| Crystal | Symmetry | Theory | Enthalpy of formation [eV/atom] |
|---|---|---|---|
| MgBe2B2 | P-3m1 | r²SCAN | 0.49 |